{"formula": "SrCaNi2H6", "sg": "P4/nmm", "xc": "DFT (r2SCAN)", "crystal density [g/cc]": 4.48, "formation energy ΔE_cp relative to the most competing phases [meV atom⁻¹]": 17, "cohesive energy of the solid [eV/atom]": 3.20, "electronic DOS g(E_F) [per eV per atom]": 0.18}
{"formula": "Mg6ZnBe5Si6O24", "sg": "P1", "xc": "DFT (PBEsol)", "direction-averaged CLTE (PBEsol, full QHA, T = 300 K) [ppm/°C]": 2.1, "fraction of the positive contribution to thermal expansion canceled by modes with negative Grüneisen parameters at 300 K (PBEsol) [%]": 43}
{"formula": "In3SbTe3", "sg": "Cm, monoclinic", "case": "temperature: 300", "xc": "r2SCAN+rVV10", "largest principal value of the r2SCAN BTE lattice thermal conductivity tensor at 300 K [W/m-K]": 2.59, "isotope-pure κ_ph at T = 300 K, averaged over directions (BTE, r2SCAN) [W/m-K]": 1.70, "4ph scattering rate Γ_4ph normalised by the total rate for heat-carrying modes at 300 K (BTE with r2SCAN force constants) [%]": 29.7, "phonon MFP at 50% of cumulative κ_L at 300 K from the Boltzmann transport equation with r2SCAN [nm]": 20.5, "lattice contribution to the thermal conductivity along a at 300 K (Boltzmann transport, r2SCAN functional) [W/m-K]": 1.27, "κ_ph(300 K) parallel to b from the Peierls–Boltzmann equation at the r²SCAN level [W/m-K]": 2.59}
{"formula": "Cd2ZnBe7Te10", "sg": "P-4m2", "case": "temperature: 300", "xc": "r2SCAN+rVV10", "largest principal value of the r2SCAN BTE lattice thermal conductivity tensor at 300 K [W/m-K]": 10.58, "isotope-pure κ_ph at T = 300 K, averaged over directions (BTE, r2SCAN) [W/m-K]": 9.06, "4ph scattering rate Γ_4ph normalised by the total rate for heat-carrying modes at 300 K (BTE with r2SCAN force constants) [%]": 12.6, "phonon MFP at 50% of cumulative κ_L at 300 K from the Boltzmann transport equation with r2SCAN [nm]": 43.6, "lattice contribution to the thermal conductivity along a at 300 K (Boltzmann transport, r2SCAN functional) [W/m-K]": 10.58, "κ_ph(300 K) parallel to b from the Peierls–Boltzmann equation at the r²SCAN level [W/m-K]": 10.58}
{"formula": "perovskite InBiO3", "sg": "Pna21, orthorhombic", "xc": "DFT (r2SCAN)", "bulk modulus K [GPa]": 105}
{"formula": "Hf2N2Cl", "sg": "P-3m1, trigonal", "xc": "DFT (r2SCAN)", "bulk modulus K [GPa]": 117}
{"formula": "BF15C2Se", "sg": "P1, triclinic", "xc": "r2SCAN+D4", "enthalpy of formation [eV/atom]": -2.15}
{"formula": "Pd2RbTe3", "sg": "R-3m, rhombohedral", "case": "(0001) slab", "xc": "r2SCAN+rVV10", "E_surf [J m⁻²]": 0.21}
{"formula": "V3Hf4C3Cl7F", "sg": "P3m1, trigonal", "xc": "r2SCAN, from the optical spectrum", "intraband plasma energy ħω_p [eV]": 2.03}
{"formula": "Ag2CuSbTe4", "sg": "I-42m", "xc": "r2SCAN+rVV10", "crystal density [g/cc]": 6.16, "formation energy ΔE_cp relative to the most competing phases [meV atom⁻¹]": 78, "cohesive energy of the solid [eV/atom]": 2.92, "electronic DOS g(E_F) [per eV per atom]": 0.32}
{"formula": "AgAuSe2", "sg": "C2/m", "xc": "r2SCAN+rVV10", "enthalpy of formation [eV/atom]": -0.03}
{"formula": "inverse Heusler GaCoFe2", "case": "(210) slab", "xc": "DFT (r2SCAN)", "E_vac − E_F [eV]": 4.33}